Computed values

According to r2SCAN with independent particles and HSE06's gap, KPt₂S₃ [R-3m, No. 166] (gap: HSE06, wavelength: 1550, thickness: 500) has a polarization anisotropy of the absorption onset of 0.11 eV, an absorption coefficient at 1550 nm of 0.00 per μm, a photovoltaic efficiency limit for an absorber thickness of 500 nm of 19.9 % and a high-frequency dielectric constant ε∞ in the independent-particle approximation of 7.63.
According to r2SCAN+U with independent particles and r2SCAN+U's gap, BaCo₂(PO₄)₂ [P-3, No. 147] (gap: own, wavelength: 589, thickness: 500) has a polarization anisotropy of the absorption onset of 0.18 eV, an absorption coefficient at 589 nm of 0.00 per μm, a photovoltaic efficiency limit for an absorber thickness of 500 nm of 0.0 %, a high-frequency dielectric constant ε∞ in the independent-particle approximation of 2.75 and a V-number of 38.3.
According to r2SCAN+rVV10 with independent particles and HSE06's gap, Cu₃TaTeSe₂S [Cm, No. 8] has a polarization anisotropy of the absorption onset of 0.12 eV, a high-frequency dielectric constant ε∞ in the independent-particle approximation of 7.45, a photovoltaic efficiency limit for an absorber thickness of 500 nm of 5.6 % and an absorption coefficient at 589 nm of 0.00 per μm.
According to r2SCAN+U with independent particles and r2SCAN+U's gap, alpha-Cu₃V₂O₈ [P-1, No. 2] has a polarization anisotropy of the absorption onset of 0.41 eV, a high-frequency dielectric constant ε∞ in the independent-particle approximation of 5.49, an absorption coefficient at 589 nm of 2.62 per μm and a photovoltaic efficiency limit for an absorber thickness of 30 nm of 7.9 %.
At the r2SCAN+U with independent particles and r2SCAN+U's gap level, monoclinic Ni₃(AsO₄)₂ (gap: own, wavelength: 589, thickness: 50) shows a polarization anisotropy of the absorption onset of 0.22 eV, an absorption coefficient at 589 nm of 0.00 per μm, a photovoltaic efficiency limit for an absorber thickness of 50 nm of 0.0 %, a high-frequency dielectric constant ε∞ in the independent-particle approximation of 3.96 and a V-number of 23.5.
At the r2SCAN+U with independent particles and r2SCAN+U's gap level, Sc₃VO₆ [Ia-3, No. 206] (gap: own, wavelength: 589, thickness: 50) shows a polarization anisotropy of the absorption onset of 0.00 eV, an absorption coefficient at 589 nm of 0.00 per μm, a photovoltaic efficiency limit for an absorber thickness of 50 nm of 0.8 % and a high-frequency dielectric constant ε∞ in the independent-particle approximation of 4.54.
According to r2SCAN with independent particles and HSE06's gap, Cu2BeGeTe4 [I-4] has a polarization anisotropy of the absorption onset of 0.06 eV, a high-frequency dielectric constant ε∞ in the independent-particle approximation of 11.38, a photovoltaic efficiency limit for an absorber thickness of 30 nm of 10.3 % and an absorption coefficient at 589 nm of 36.76 per μm.
According to r2SCAN with independent particles and r2SCAN's gap, CuAlGeS4 [I-4] (gap: own, wavelength: 193, thickness: 500) has a polarization anisotropy of the absorption onset of 0.02 eV, an absorption coefficient at 193 nm of 92.06 per μm, a photovoltaic efficiency limit for an absorber thickness of 500 nm of 14.2 % and a high-frequency dielectric constant ε∞ in the independent-particle approximation of 6.60.
At the r2SCAN+U with independent particles and r2SCAN+U's gap level, wolframite-type MnMoO4 [P2/c] shows a polarization anisotropy of the absorption onset of 0.15 eV, a high-frequency dielectric constant ε∞ in the independent-particle approximation of 6.94, an absorption coefficient at 589 nm of 8.59 per μm and a photovoltaic efficiency limit for an absorber thickness of 100 nm of 18.7 %.
At the r2SCAN with independent particles and HSE06's gap level, BaY₂Te₄ [Pnma, No. 62] (gap: HSE06, wavelength: 750, thickness: 500) shows a polarization anisotropy of the absorption onset of 0.23 eV, an absorption coefficient at 750 nm of 0.01 per μm, a photovoltaic efficiency limit for an absorber thickness of 500 nm of 13.9 % and a high-frequency dielectric constant ε∞ in the independent-particle approximation of 7.32.
At the r2SCAN with independent particles and HSE06's gap level, NdS₂ [P2₁/c, No. 14] shows a polarization anisotropy of the absorption onset of 0.24 eV, a high-frequency dielectric constant ε∞ in the independent-particle approximation of 7.93, a photovoltaic efficiency limit for an absorber thickness of 30 nm of 1.61 % and an absorption coefficient at 589 nm of 0.09 per μm.
At the r2SCAN with independent particles and HSE06's gap level, Ca2Ti3O8 [C2/m] (gap: HSE06, wavelength: 589, thickness: 500) shows a polarization anisotropy of the absorption onset of 0.05 eV, an absorption coefficient at 589 nm of 0.00 per μm, a photovoltaic efficiency limit for an absorber thickness of 500 nm of 0.0 %, a high-frequency dielectric constant ε∞ in the independent-particle approximation of 4.26 and a V-number of 26.3.
At the r2SCAN with independent particles and HSE06's gap level, ThTe₂I₂ [C2/m, No. 12] shows a polarization anisotropy of the absorption onset of 0.79 eV, a high-frequency dielectric constant ε∞ in the independent-particle approximation of 7.10, a photovoltaic efficiency limit for an absorber thickness of 500 nm of 20.2 % and an absorption coefficient at 589 nm of 14.93 per μm.
According to r2SCAN+U with independent particles and r2SCAN+U's gap, KGdCuO₃ [C2/m, No. 12] has a polarization anisotropy of the absorption onset of 1.00 eV, a high-frequency dielectric constant ε∞ in the independent-particle approximation of 4.97, an absorption coefficient at 589 nm of 27.55 per μm and a photovoltaic efficiency limit for an absorber thickness of 50 nm of 16.9 %.
According to r2SCAN+rVV10 with independent particles and HSE06's gap, alpha-Zn₂V₂O₇ (gap: HSE06, wavelength: 589, thickness: 500) has a polarization anisotropy of the absorption onset of 0.10 eV, an absorption coefficient at 589 nm of 0.00 per μm, a photovoltaic efficiency limit for an absorber thickness of 500 nm of 0.0 %, a high-frequency dielectric constant ε∞ in the independent-particle approximation of 4.29 and a V-number of 20.0.
At the r2SCAN+U with independent particles and r2SCAN+U's gap level, SrV₂O₅ [Pmmn, No. 59] (gap: own, wavelength: 633, thickness: 200) shows a polarization anisotropy of the absorption onset of 0.46 eV, an absorption coefficient at 633 nm of 1.72 per μm, a photovoltaic efficiency limit for an absorber thickness of 200 nm of 17.3 % and a high-frequency dielectric constant ε∞ in the independent-particle approximation of 4.54.
At the r2SCAN+U with independent particles and r2SCAN+U's gap level, SrV3O7 [Pmmn] (gap: own, wavelength: 589, thickness: 500) shows a polarization anisotropy of the absorption onset of 0.51 eV, an absorption coefficient at 589 nm of 0.00 per μm, a photovoltaic efficiency limit for an absorber thickness of 500 nm of 14.3 % and a high-frequency dielectric constant ε∞ in the independent-particle approximation of 4.27.
According to r2SCAN with independent particles and HSE06's gap, Al2SnO4 [Ama2] (gap: HSE06, wavelength: 589, thickness: 500) has a polarization anisotropy of the absorption onset of 0.17 eV, an absorption coefficient at 589 nm of 0.00 per μm, a photovoltaic efficiency limit for an absorber thickness of 500 nm of 0.0 %, a high-frequency dielectric constant ε∞ in the independent-particle approximation of 3.41 and a V-number of 25.7.
According to r2SCAN with independent particles and HSE06's gap, α-SrSiO₃ (gap: HSE06, wavelength: 589, thickness: 500) has a polarization anisotropy of the absorption onset of 0.25 eV, an absorption coefficient at 589 nm of 0.00 per μm, a photovoltaic efficiency limit for an absorber thickness of 500 nm of 0.0 %, a high-frequency dielectric constant ε∞ in the independent-particle approximation of 2.58 and a V-number of 69.4.
At the r2SCAN with independent particles and HSE06's gap level, Ba₂CuScO₄ [P4/mmm, No. 123] (gap: HSE06, wavelength: 589, thickness: 500) shows a polarization anisotropy of the absorption onset of 0.67 eV, an absorption coefficient at 589 nm of 0.00 per μm, a photovoltaic efficiency limit for an absorber thickness of 500 nm of 0.9 %, a high-frequency dielectric constant ε∞ in the independent-particle approximation of 4.12 and a V-number of 20.7.
At the r2SCAN+U with independent particles and r2SCAN+U's gap level, Cu3MgV4O14 [P1] shows a polarization anisotropy of the absorption onset of 0.06 eV, a high-frequency dielectric constant ε∞ in the independent-particle approximation of 4.80, an absorption coefficient at 589 nm of 0.00 per μm and a photovoltaic efficiency limit for an absorber thickness of 50 nm of 6.4 %.
According to r2SCAN+rVV10 with independent particles and G0W0's gap, chalcostibite CuSbS₂ (gap: G0W0, wavelength: 589, thickness: 30) has a polarization anisotropy of the absorption onset of 0.11 eV, an absorption coefficient at 589 nm of 28.16 per μm, a photovoltaic efficiency limit for an absorber thickness of 30 nm of 15.0 % and a high-frequency dielectric constant ε∞ in the independent-particle approximation of 12.61.
According to r2SCAN+U with independent particles and r2SCAN+U's gap, V₃MoO₆ [R3, No. 146] has a polarization anisotropy of the absorption onset of 0.03 eV, a high-frequency dielectric constant ε∞ in the independent-particle approximation of 7.10, an absorption coefficient at 589 nm of 8.96 per μm and a photovoltaic efficiency limit for an absorber thickness of 50 nm of 10.6 %.
At the r2SCAN with independent particles and HSE06's gap level, wurtzite InP shows a polarization anisotropy of the absorption onset of 0.10 eV, a high-frequency dielectric constant ε∞ in the independent-particle approximation of 8.67, a photovoltaic efficiency limit for an absorber thickness of 500 nm of 26.4 % and an absorption coefficient at 589 nm of 3.48 per μm. Experiment gives InP (F-43m) an electronic permittivity of 9.6 (300 K).
According to r2SCAN with independent particles and HSE06's gap, ordered In₀.₅Al₀.₅S [P3m1, No. 156] has a polarization anisotropy of the absorption onset of 0.48 eV, a high-frequency dielectric constant ε∞ in the independent-particle approximation of 6.86, a photovoltaic efficiency limit for an absorber thickness of 500 nm of 21.0 % and an absorption coefficient at 589 nm of 6.36 per μm.
According to r2SCAN with independent particles and HSE06's gap, orthorhombic CaTiO₃ (gap: HSE06, wavelength: 589, thickness: 500) has a polarization anisotropy of the absorption onset of 0.02 eV, an absorption coefficient at 589 nm of 0.00 per μm, a photovoltaic efficiency limit for an absorber thickness of 500 nm of 0.0 %, a high-frequency dielectric constant ε∞ in the independent-particle approximation of 4.97 and a V-number of 19.4. Experiment gives it an electronic permittivity of 6 (from n squared).
According to r2SCAN+rVV10 with independent particles and HSE06's gap, CsSb₂S₄ [P-1, No. 2] has a polarization anisotropy of the absorption onset of 0.29 eV, a high-frequency dielectric constant ε∞ in the independent-particle approximation of 7.26 and an absorption coefficient at 589 nm of 0.00 per μm.
At the r2SCAN+U with independent particles and r2SCAN+U's gap level, columbite-type NiV2O6 [Pbcn] shows a polarization anisotropy of the absorption onset of 0.01 eV, a high-frequency dielectric constant ε∞ in the independent-particle approximation of 8.06, an absorption coefficient at 589 nm of 0.00 per μm and a photovoltaic efficiency limit for an absorber thickness of 50 nm of 11.6 %.
At the r2SCAN+rVV10 with independent particles and HSE06's gap level, BiCuP2Se6 [R-3] (gap: HSE06, wavelength: 589, thickness: 500) shows a polarization anisotropy of the absorption onset of 0.11 eV, an absorption coefficient at 589 nm of 0.00 per μm, a photovoltaic efficiency limit for an absorber thickness of 500 nm of 15.2 % and a high-frequency dielectric constant ε∞ in the independent-particle approximation of 9.26.
At the r2SCAN with independent particles and HSE06's gap level, Cu₂MgGeTe₄ [I-42m, No. 121] shows a polarization anisotropy of the absorption onset of 0.02 eV, a high-frequency dielectric constant ε∞ in the independent-particle approximation of 10.72, a photovoltaic efficiency limit for an absorber thickness of 500 nm of 26.5 % and an absorption coefficient at 589 nm of 28.99 per μm.
At the r2SCAN+rVV10 with independent particles and HSE06's gap level, chalcopyrite AgAlTe₂ shows a polarization anisotropy of the absorption onset of 0.18 eV, a high-frequency dielectric constant ε∞ in the independent-particle approximation of 7.43, a photovoltaic efficiency limit for an absorber thickness of 500 nm of 16.2 % and an absorption coefficient at 589 nm of 0.00 per μm.
At the r2SCAN+rVV10 with independent particles and HSE06's gap level, Nd₂(CN₂)NCl [Cmmm, No. 65] (gap: HSE06, wavelength: 589, thickness: 500) shows a polarization anisotropy of the absorption onset of 0.44 eV, an absorption coefficient at 589 nm of 0.00 per μm, a photovoltaic efficiency limit for an absorber thickness of 500 nm of 1.3 %, a high-frequency dielectric constant ε∞ in the independent-particle approximation of 4.81 and a V-number of 19.3.